Simulation summary

SiP2ON4 (P21), no spin by r2SCAN+rVV10 → calculated Eg (direct) 4.83 eV